Simulation summary

Calculations on Ge on Zn's site with added H near the interface of amorphous HfO2 on amorphous InGaZn4O7 (1.7 Å into the amorphous InGaZn4O7 from interface 1) with HSE06 (remark: one site in one model; not checked against measurements) yield a binding energy (positive if bound) relative to interstitial H 5.8 Å into the amorphous InGaZn<sub>4</sub>O<sub>7</sub>, Fermi level at the VBM of amorphous InGaZn<sub>4</sub>O<sub>7</sub> of 0.51 eV and a H binding energy relative to interstitial H 5.8 Å into a-InGaZn<sub>4</sub>O<sub>7</sub>, positive if bound, E<sub>F</sub> at the CBM of a-InGaZn<sub>4</sub>O<sub>7</sub> of 0.51 eV.